According to r²SCAN+rVV10, the In6 Ni3 Pd1(11-20) surface (P3m1, no. 156) (8.8 Å film) has an electron work function of 4.46 eV.

According to r²SCAN+SOC, the Ge1 Pt8(100) surface (I4/mmm, no. 139) (16.5 Å film) has an electron work function of 5.13 eV.

According to HSE06, the (001) surface of CoGaGe (P4/nmm) (10.9 Å film) (remark: doubtful) has an electron work function of 4.82 eV.

According to r2SCAN, the Cu2 Hf1 In1(110) surface (Fm-3m, no. 225) (4.5 Å film) has an electron work function of 4.16 eV.

According to PBEsol, the Hf1 O1 Ti2(100) surface (Cmmm, no. 65) (9.2 Å film) has an electron work function of 4.01 eV.

At the HSE06 level, the Al2 Ca1 Ga2(100) surface (P4/nmm, no. 129) (4.3 Å film) shows an electron work function of 3.93 eV.

At the PBEsol level, the ordered Ta₀.₅Nb₁.₅CN(11-20) surface (P-6m2, no. 187) (6.0 Å film) shows an electron work function of 4.07 eV.

According to PBEsol, a (010)-oriented film of In1 Pd4 Sb3 (about 11 Å thick (on the ordered crystal's own axes)) (remark: doubtful: the cells may differ in a second way, such as a distortion that only some of them made, so their differences needn't come from the stated change) has an electron work function of 4.76 eV.

At the PBEsol level, the ordered HfSb₀.₂₅As₀.₅P₀.₂₅(11-20) surface (P-6m2, no. 187) (3.8 Å film) shows an electron work function of 4.62 eV.

At the HSE06 level, the Co1 Cu1 In3(11-20) surface (P3m1, no. 156) (4.4 Å film) shows an electron work function of 4.14 eV.

At the PBEsol level, the Al2 H2 Sr1(11-20) surface (P-3m1, no. 164) (9.0 Å film) shows an electron work function of 3.70 eV.

At the MGGAC level, the (100) surface of SrRuSi3 (I4mm) (6.3 Å film) shows an electron work function of 3.64 eV.

According to r2SCAN, a 2D sheet of Hf1 S6 V1 Zr1 has an electron work function of 6.34 eV.

According to optB88-vdW, the Mg1 Rh3 V2(101) surface (P4/mmm, no. 123) (10.9 Å film) has an electron work function of 4.47 eV.

At the HSEsol level, the Pt3 Ru2(10-11) surface (R-3m, no. 166) (7.0 Å film) shows an electron work function of 5.35 eV.

According to PBEsol, the ordered RhIn₀.₂Al₀.₈(101) surface (P4/mmm, no. 123) (8.7 Å film) has an electron work function of 3.97 eV.